{"compound": "ZB GaAs", "system": "B-Zn pair (B_Ga–Zn_Ga), charge -1, Cs symmetry, local vibrational mode: the highest of 3", "method": "r²SCAN", "isotope shift of the harmonic wavenumber (¹⁰B in place of ¹¹B at the defect's B) [cm-1]": 23.2}
{"compound": "alpha-quartz GeO2", "system": "Si-on-Ge substitution, charge 0, C2 symmetry, local vibrational mode: the highest of 10", "method": "r²SCAN", "remark": "its lab check passed, but had no case like this; may lie within the host's longitudinal optical band", "isotope shift of the harmonic wavenumber (³⁰Si in place of ²⁸Si at the defect's Si) [cm-1]": -8.1}
{"compound": "A-type La2O3", "system": "Si-Sr pair (Si_La–Sr_La), charge 0, C1 but nearly Cs symmetry, local vibrational mode: the highest of 4, mainly a stretch of O-Si", "method": "r²SCAN", "remark": "its lab check passed, but had no case like this", "isotope shift of the harmonic wavenumber (³⁰Si in place of ²⁸Si at the defect's Si) [cm-1]": -13.6, "isotope shift of the harmonic wavenumber (¹⁸O in place of ¹⁶O at an O 1.65 Å from the defect's Si) [cm-1]": -16.8}
{"compound": "theta-Al2O3", "space_group": "C2/m", "system": "N on O's site next to N on O's site, charge +2, at a 3-fold site of O, Ci symmetry, local vibrational mode: the only one, mainly a stretch of N-N", "method": "r²SCAN", "remark": "its lab check passed, but had no case like this", "isotope shift of the harmonic wavenumber (¹⁵N in place of ¹⁴N at both of the defect's N) [cm-1]": -50.8}